DFT results

lanthanum ruthenium germanide (LaRuGe) (space group P4/nmm, tetragonal) was studied in PBEsol, where its ρ × λ parallel to the c axis equals 12.61 10⁻¹⁶ Ω m². Within r2SCAN, hafnium zinc phosphide (Hf$_4$ZnP) (space group I422, tetragonal) is found to have a ρ × λ parallel to the c axis of 12.43 10⁻¹⁶ Ω m². strontium ruthenium silicide (SrRuSi$_3$) (space group I4mm, tetragonal) (constrained to the SrRuGe$_3$ lattice) was studied in r2SCAN, where its ρ × λ parallel to the c axis equals 18.05 10⁻¹⁶ Ω m². Within r2SCAN, SrCa₂LiN (space group No. 123) (with the lattice vectors of SrCa₂AgN) is found to have a ρ × λ parallel to the c axis of 15.91 10⁻¹⁶ Ω m². Within LDA, aluminum boride (AlB$_2$) (space group P6/mmm, hexagonal) is found to have a ρ × λ parallel to the c axis of 6.793 10⁻¹⁶ Ω m². the Ca-Hf-Ti-Pt compound CaHfTiPt$_2$ (space group I$\bar{4}$m2, tetragonal) was studied in r2SCAN, where its ρ × λ parallel to the c axis equals 16.64 10⁻¹⁶ Ω m². Within r2SCAN+rVV10, rocksalt TiC (under uniaxial strain of +1.5% in the [001] direction) is found to have a ρ × λ parallel to the c axis of 23.13 10⁻¹⁶ Ω m², an energy difference ΔE with respect to the unstrained lattice of 3.232 meV atom⁻¹ and an axial stress under uniaxial loading (tensile positive) of 6.781 GPa. the Ba-Zn-Cu compound BaZnCu (space group P$\bar{6}$m2, hexagonal) (constrained to the BaAuCu lattice) was studied in r2SCAN+D3(BJ)-ATM, where its ρ × λ parallel to the c axis equals 14.89 10⁻¹⁶ Ω m². Within PBEsol, hexagonal close-packed Rh (under 12 GPa) is found to have a ρ × λ parallel to the c axis of 2.591 10⁻¹⁶ Ω m². MgZn4 (space group I4/m) (on the lattice of MgAl4) was studied in r2SCAN, where its ρ × λ parallel to the c axis equals 7.120 10⁻¹⁶ Ω m². Within r2SCAN, Rh₂ZnB₂ (space group I4/mmm) is found to have a ρ × λ parallel to the c axis of 51.75 10⁻¹⁶ Ω m². Within r2SCAN, the La-Sc-Pd-Ga compound LaScPd$_2$Ga$_2$ (space group P$\bar{3}$m1, trigonal) is found to have a ρ × λ parallel to the c axis of 12.66 10⁻¹⁶ Ω m². AgB (space group R-3m) was studied in r2SCAN, where its ρ × λ parallel to the c axis equals 16.58 10⁻¹⁶ Ω m². the Sr-Au-Al compound SrAuAl$_3$ (space group I4mm, tetragonal) was studied in PBEsol, where its ρ × λ parallel to the c axis equals 15.13 10⁻¹⁶ Ω m², its VRH Poisson's ratio equals 0.273, its isotropic aggregate V$_P$ equals 4.673 km/s, its polycrystalline shear wave velocity equals 2.612 km/s and its elastic Debye temperature θ$_D$ equals 313.7 K. SrPtGa2Si (space group I4mm) (on the lattice of SrPtAl2Si) was studied in r2SCAN, where its ρ × λ parallel to the c axis equals 15.00 10⁻¹⁶ Ω m². Within r2SCAN, the Ca-Pd-Cu-Ga compound CaPdCuGa$_2$ (space group I$\bar{4}$m2, tetragonal) is found to have a ρ × λ parallel to the c axis of 12.87 10⁻¹⁶ Ω m².